DFT-r2SCAN gives Sr3AlGe3 (C2/m) a CIE 1976 lightness of 72, an a* value of 0.00, a b* (CIELAB color) of -1 and a chroma in the CIE L*a*b* colour space of 1.
DFT-r2SCAN predicts that NpPuO5 (#15) has a hole effective mass at 2 degrees from the crystallographic c direction of 3.1 mₑ, a hole effective mass along the b axis of 3.3 mₑ and a hole effective mass at 2° from the normal to the bc plane of 9.2 mₑ.
r2SCAN shifted to the HSE06 gap predicts that Cs3Cu2O4 (#63) has a zero-frequency electronic refractive index of 1.99, a high-frequency relative permittivity of 3.96, an index of refraction at 589 nm of 2.19, a long-wavelength birefringence of 0.367, a birefringence at 589 nm of 0.753 and a lowest photon energy with direct absorption coefficient α_dir ≥ 1 μm⁻¹ of 2.23 eV.
DFT-r2SCAN gives titanium orthosilicate (#216) a splitting of the top two valence bands of 0.00 eV.